Calculated properties

compound  space group  functional  result
SrMn2AsP  I4mm  r2SCAN meta-GGA  size of the Mn NMR quadrupolar coupling C<sub>Q</sub> 21.8 MHz; highest pure quadrupole resonance frequency of manganese 6.19 MHz; principal component of the electric field gradient at the arsenic site -0.25 ×10²¹ V/m²; η of the EFG at As 0.00; size of the As NMR quadrupolar coupling C<sub>Q</sub> 1.89 MHz; highest pure quadrupole resonance frequency of arsenic 0.946 MHz
LiMoF<sub>6</sub>  C2/m  r2SCAN+U  size of the Mo NMR quadrupolar coupling C<sub>Q</sub> 9.08 MHz; highest pure quadrupole resonance frequency of molybdenum 2.71 MHz
SrCa2N  R-3m  r2SCAN+rVV10  size of the Ca NMR quadrupolar coupling C<sub>Q</sub> 1.09 MHz; highest pure quadrupole resonance frequency of calcium 0.234 MHz; principal component of the electric field gradient at the nitrogen site 1.32 ×10²¹ V/m²; η of the EFG at N 0.00; size of the N NMR quadrupolar coupling C<sub>Q</sub> 0.652 MHz; highest pure quadrupole resonance frequency of nitrogen 0.489 MHz
BiIn<sub>2</sub>S<sub>4</sub>  P4/nnc  r2SCAN+rVV10  size of the S NMR quadrupolar coupling C<sub>Q</sub> 9.14 MHz; highest pure quadrupole resonance frequency of sulfur 4.68 MHz
CoPd<sub>2</sub>  I4/mmm  r2SCAN meta-GGA  size of the Pd NMR quadrupolar coupling C<sub>Q</sub> 44.6 MHz; highest pure quadrupole resonance frequency of palladium 13.4 MHz
LiThF5  I41/a  r2SCAN meta-GGA  size of the Th NMR quadrupolar coupling C<sub>Q</sub> 1604 MHz; highest pure quadrupole resonance frequency of thorium 435 MHz
Sr<sub>4</sub>As<sub>3</sub>  I-43d  r2SCAN+rVV10  size of the As NMR quadrupolar coupling C<sub>Q</sub> 28.4 MHz; highest pure quadrupole resonance frequency of arsenic 14.2 MHz
Zn4MnTe5  I-4  r2SCAN+rVV10  size of the Mn NMR quadrupolar coupling C<sub>Q</sub> 1.01 MHz; highest pure quadrupole resonance frequency of manganese 0.303 MHz
Ni<sub>2</sub>PtZn  P4/mmm  r2SCAN meta-GGA  size of the Zn NMR quadrupolar coupling C<sub>Q</sub> 7.38 MHz; highest pure quadrupole resonance frequency of zinc 2.21 MHz
Tl<sub>2</sub>SrCuCl<sub>5</sub>  Cmc2<sub>1</sub>  r2SCAN+rVV10  size of the Cu NMR quadrupolar coupling C<sub>Q</sub> 12.6 MHz; highest pure quadrupole resonance frequency of copper 6.62 MHz
LaGaGe<sub>2</sub>  P4/mmm  r2SCAN meta-GGA  size of the Ga NMR quadrupolar coupling C<sub>Q</sub> 22.0 MHz; highest pure quadrupole resonance frequency of gallium 11.0 MHz; principal component of the electric field gradient at the germanium site 12.4 ×10²¹ V/m²; η of the EFG at Ge 0.55; size of the Ge NMR quadrupolar coupling C<sub>Q</sub> 58.7 MHz; highest pure quadrupole resonance frequency of germanium 9.55 MHz
Mg<sub>6</sub>CuGa  I4/mmm  r2SCAN meta-GGA  size of the Ga NMR quadrupolar coupling C<sub>Q</sub> 1.74 MHz; highest pure quadrupole resonance frequency of gallium 0.870 MHz